ZrSnS₂Se₂ (#6), atomically thin sheet, 2 layers thick by PBE+D3(BJ) (remark: doubtful) -> work function 6.0 eV